DFT results

Formula, Space group, Case, Functional, Distance between the Al-O neighbours that the load stretches most (at 0% biaxial strain) [Å], Distance between the Al-O neighbours that the load stretches most (at 0.8% biaxial strain) [Å], Distance between the Al-O neighbours that the load stretches most (at 2% biaxial strain) [Å], Distance between the Al-O neighbours that the load stretches most (at 4% biaxial strain) [Å], Distance between the Al-O neighbours that the load stretches most (at 6% biaxial strain) [Å], Distance between the Al-O neighbours that the load stretches most (at 8% biaxial strain) [Å]
aluminum(III) oxide, No. 167, "corundum phase, (0001) biaxial tension, equal in-plane strains, relaxed along the plane normal", r2SCAN meta-GGA, 1.855, 1.865, 1.878, 1.903, 1.929, 1.957